r2SCAN predicts that PtNi₂Sc₂ (P4/mbm) has a mean Bader charge (Sc) of 1.59 e, a mean Bader charge (Ni) of -0.89 e and a mean Bader charge (Pt) of -1.40 e.